Computed values

[transition-state theory on r2SCAN+rVV10 (no better than guessing on published processes)] bare Ru(0001) versus amorphous SiO2 with 4.1 OH per nm², initial uptake of bis(ethylcyclopentadienyl)ruthenium after the inhibitor hexamethyldisilazane (100 Pa; a full layer wherever it stays), precursor at 10 Pa (remark: this method missed its lab check on sticking probabilities; first steps on ideal surfaces, not a film's selectivity; one patch of a glass that a learned potential made; the reference surface relaxed to a lower form; the slab has a lower form; this approach missed its lab check on selectivity; uptake on Ru(0001) is rough; uptake on SiO2 is rough): orders of magnitude by which uptake on Ru(0001) is faster than on SiO₂ at 150 °C = 46.5, orders of magnitude by which uptake on Ru(0001) is faster than on SiO₂ at 250 °C = 37.9